First-principles data

According to r2SCAN+U, SrCrVO5 (strontium chromium vanadium oxide) (space group C2/c, monoclinic) has a volume per atom of 13 A^3/atom.
At the r2SCAN+U level, CuRu2O6 (copper ruthenium oxide) (space group P4_2/mnm, tetragonal) shows a copper 3d density of states at the Fermi energy per eV per copper atom of 0.17, a ruthenium 4d density of states at the Fermi energy per eV per ruthenium atom of 0.62 and an oxygen 2p density of states at the Fermi energy per eV per oxygen atom of 0.24.
According to r2SCAN, CaY2HfAs4 (calcium yttrium hafnium arsenide) (space group P2/m, monoclinic) has a C44 of 68.1 GPa, a C55 of 69.3 GPa, a C66 of 57.0 GPa, a C15 of -21.1 GPa, a C25 of 19.3 GPa and a C35 of -2.6 GPa.
At the r2SCAN+U+rVV10 level, MgCo2Cl6 (magnesium cobalt chloride) (space group C2/m, monoclinic) shows an effective mass of holes in the b direction of 2.9 m_0, an a-axis hole mass m_h,a of 5.6 m_0 and an out-of-plane hole effective mass (⊥ ab) of 19 m_0.
At the r2SCAN level, VMo3P2 (vanadium molybdenum phosphide) (space group Immm, orthorhombic) shows an avg. Bader vol. (V) of 9.0 Å^3, an avg. Bader vol. (Mo) of 14.2 Å^3 and an avg. Bader vol. (P) of 15.3 Å^3.
According to r2SCAN+U+rVV10, Cs2SrCrI6 (space group C2/m) has an electron effective mass m* of 3.10 m_0.
At the r2SCAN level, Y4Rh3Ir (space group P4/mmm) shows a mean Bader charge on yttrium atoms of 1.63 e, a mean Bader charge on rhodium atoms of -1.52 e and a mean Bader charge on iridium atoms of -1.97 e.
According to r2SCAN, the 121Sb Mössbauer spectrum of TiPt6Sb (titanium platinum antimonide) (space group P4/mmm, tetragonal) has an isomer shift (IS) at the Sb site relative to InSb of 0.99 mm/s, an e²qQ for Sb of -1.15 mm/s, a V_zz(Sb) of 2.63 ×10²¹ V/m² and a η of the EFG at Sb of 0.00.